Formula; Symmetry; Method; Remark; Result; measured
LaRuGe₂(111) slab; P2₁/m; r2SCAN meta-GGA; -; surface energy per unit area 1.09 J m⁻²; -
P₂Te₃; R3̄m; r2SCAN+D4; -; mean atomic volume 26.1 Å3/atom; -
Ru₂Al₃; I4/mmm; r2SCAN+rVV10; -; "modulus of rigidity 124 GPa; Young's modulus E 307 GPa"; -
Y₂TeSe₂; Immm; phonons at Γ and the response to a field (r2SCAN+rVV10); -; "relative permittivity εr (static, AMSET input) 14.4; effective polar optical phonon energy 26 meV"; -
Ag₂BeSiS₄; I4̄; HSE06 hybrid DFT; -; minimum vertical separation between the two lowest conduction bands near the CBM (HSE06, up to 5 eV) 0.04 eV; -
V₄O₅(PO₄)₂; P1; r2SCAN+U; without scattering by spins; "lattice thermal conductivity along the a axis at 300 K from the Boltzmann transport equation with r2SCAN+U 6.42 W m-1 K-1; b-axis lattice thermal conductivity κl at T = 300 K from Boltzmann transport theory at the r²SCAN+U level 8.02 W m-1 K-1; κph ∥ c (300 K, BTE, r2SCAN with Hubbard U) 7.15 W m-1 K-1; maximum directional κL at 300 K from the r2SCAN+U phonon Boltzmann transport equation 8.66 W m-1 K-1; orientation-averaged κph at 300 K with all elements monoisotopic (Boltzmann transport, r2SCAN with a Hubbard U correction) 7.20 W m-1 K-1"; -
KAg3S2; Fd-3m; HSE06 hybrid DFT; -; computed bandgap 2.37 eV; -
Ge₅Te₆; R3̄m; r2SCAN+rVV10; -; mean atomic volume 27.0 Å3/atom; -
Bi₃ScO₆; Ia3̄; r2SCAN meta-GGA; -; total magnetic moment per atom 0.00 μB per atom; -
olivine-type Ca₂GeO₄; -; r2SCAN0; -; total magnetic moment per atom 0.00 μB per atom; -
NaCa2LaF8; I4/mmm; HSE06 hybrid DFT; -; computed bandgap 9.21 eV; -
SrPd₄Si₂(201) slab; P4₂/mnm; r2SCAN meta-GGA; -; surface energy per unit area 1.19 J m⁻²; -
Sc₂N; R3̄m; r2SCAN meta-GGA; -; "principal plasma energy ratio ħω_p,mid/ħω_p,max 1; solar absorptivity of a planar surface 53 %; light transmittance τv of a layer of thickness 10 nm under daylight illumination 47 %; −ε1/ε2 at 633 nm 0.00; R(633 nm) 48 %; ΔR between polarizations at 633 nm 13 points"; -
ThGe₂; Cmcm; r2SCAN meta-GGA; -; total magnetic moment per atom 0.00 μB per atom; -
Zr₃SnO₈; P4̄3m; an optimally tuned hybrid (PBE-based, with a spin-orbit correction); -; excess of the minimum direct energy gap over Eg as predicted by the optimally tuned hybrid 0.05 eV; -
AcFeO₃; Pm3̄m; r2SCAN+U; -; mean atomic volume 12.6 Å3/atom; -
AgMg₂GaS₄; I4̄2m; HISS; -; "HISS-predicted energy gap 3.87 eV; computed HISS minimum direct gap minus fundamental gap 0.05 eV"; -
HfO2; P42/nmc; HSE06 hybrid DFT; -; computed bandgap 6.36 eV; HfO2 (phase not stated): band gap 5.8 eV (approximate value)
Zr₂RuGa₃(010) slab; Pm; r2SCAN meta-GGA; -; surface energy per unit area 1.54 J m⁻²; -
Ho4H9; I4/mmm; r2SCAN meta-GGA; -; electrical resistivity at 300 K 37.9 μΩ cm; -
CaAl2Si2-type BaMg₂As₂; -; r2SCAN meta-GGA; -; computed bandgap 1.44 eV; -
FeGe; C2/m; r2SCAN meta-GGA; -; E_form 0.03 eV/atom; -
La2Sn2O7; Fd-3m; r2SCAN meta-GGA; -; mean atomic volume 14.0 Å3/atom; -
AuZnGa; F4̄3m; r2SCAN meta-GGA; -; "majority-minus-minority spin polarisation of the current 0.00 %; minimum plasma frequency over all directions 8.75 eV; largest principal plasma frequency 8.75 eV; ρ0λ 8.5 10⁻¹⁶ Ω m²; product of bulk resistivity and mean free path along the most favourable axis 8.5 10⁻¹⁶ Ω m²; (ρλ)_max (worst axis) 8.5 10⁻¹⁶ Ω m²"; -
Sr₂Ga₂O₅; Pbca; r2SCAN meta-GGA; -; E_form -2.60 eV/atom; -
Al₂PN; P3̄m1; r2SCAN meta-GGA; -; E_form -0.80 eV/atom; -
La₃O₃S; R3̄; r2SCAN meta-GGA; -; E_form -3.33 eV/atom; -
NiO; Fm3̄m; Meep, on r2SCAN with the gap of HSE06; -; "extinction ratio of the wire-grid polariser at a wavelength of 365 nm 0.3 dB; wire grid polarizer transmission (365 nm) 96 %"; -
ZrSe₅; Cmcm; optB86b-vdW; -; total magnetic moment per atom 0.00 μB per atom; -
LaSnSbO₆; P312; r2SCAN meta-GGA; -; max. principal κL (300 K, BTE, r2SCAN) 9.42 W m-1 K-1; -
Sc2Ni2Ge3; Cmcm; r2SCAN meta-GGA; -; intrinsic (phonon-limited) resistivity along the easy transport direction at 300 K 41.53 μΩ cm; -
Ra₄Ir₂O₉; P3̄m1; r2SCAN meta-GGA; -; "crystallographic density Dx 9.46 g cm⁻³; energy relative to competing phases 30 meV per atom; cohesion energy 5.02 eV/atom"; -